Simulation summary

Within DFT-PBEsol, the point defect Sb_Mg in periclase (MgO) (q = +1) is found to have a Sb–O distance to the 6 nearest O neighbors of 2.21 Å and a Sb–O stretching force constant for the 6 nearest O neighbors of 3.7 eV/Å².